Simulation summary

According to r2SCAN+rVV10, the band of the antisymmetric N-H stretch of weakly hydrogen-bonded NH2 bonded to Si (5 modes per cell) at the reacting site after the step N-H* + MoF6 → N-MoF5* + HF on β-Si<sub>3</sub>N<sub>4</sub>(0001) covered with NH<sub>2</sub> (6.0 nm⁻²) and NH (6.0 nm⁻²) (lateral cell size 1.5 nm²) (remark: such values missed their lab check in r2SCAN+rVV10; other bonds also changed, which the equation doesn't show; the product may have lower forms) has a harmonic vibrational frequency of the band's lowest mode of 3586 1/cm and a highest harmonic frequency in the band of 3634 1/cm.
According to r2SCAN+rVV10, the band of the antisymmetric C-H stretch of CH3 bonded to Si (6 modes per cell) at the reacting site before the step O-SiMe3* + SiH2(NEt2)2 → O-SiH2(NEt2)* + SiMe3(NEt2) (earlier: SiMe3(NMe2) binds at O-H and loses NMe2 as HNMe2) on α-cristobalite SiO<sub>2</sub>(101) slab bearing 4.9 single silanols (≡Si-OH) per square nanometer of surface (lateral cell size 1.6 nm²) (remark: such values missed their lab check in r2SCAN+rVV10) has a harmonic vibrational frequency of the band's lowest mode of 3089 1/cm, a highest harmonic frequency in the band of 3098 1/cm, a vibrational wavenumber (harmonic, probing field normal to the surface) of 3097 1/cm and an infrared absorption wavenumber (harmonic approx., in-plane field) of 3091 1/cm.
At the r2SCAN+rVV10 level, the band of the antisymmetric deformation of CH3 bonded to C (mixed with the scissor of CH2 bonded to two C; 2 modes per cell) at the reacting site after the step O-H* + Si(nPr)Cl3 → O-Si(nPr)Cl2* + HCl on hydroxylated m-HfO<sub>2</sub>(-111) with 2.3 terminal and 2.3 bridging OH groups per nm² (lateral cell size 1.3 nm²) (remark: such values missed their lab check in r2SCAN+rVV10; the product may have lower forms) shows a harmonic vibrational frequency of the band's lowest mode of 1488 1/cm and a highest harmonic frequency in the band of 1495 1/cm.
At the r2SCAN+rVV10 level, the band of the bend of CH bonded to two C and Ru (mixed with the C-C stretch of CH bonded to two C and Ru; the highest in wavenumber of 5 such; 2 modes per cell) at the reacting site after the step O-H* + RuCp2 → O-Ru(C5H5)* + CpH on hydroxyl-terminated α-Al<sub>2</sub>O<sub>3</sub>(0001) (15.3 μ-OH/nm²) (lateral cell size 1.4 nm²) (remark: such values missed their lab check in r2SCAN+rVV10; the product may have lower forms) shows a harmonic vibrational frequency of the band's lowest mode of 1409 1/cm and a highest harmonic frequency in the band of 1417 1/cm.